Calculated properties

Task: estimate the r2SCAN+rVV10 result for non-crystalline 88.3SiO2–11.7B2O3 (mol%) (remark: a learned potential made the glass).
Answer: density 2.194 g/cm³, elastic modulus 52.673 GPa, average number of nearest neighbors per cation 3.773, mean bond length 1.578 angstrom and formation energy -2.877 eV/atom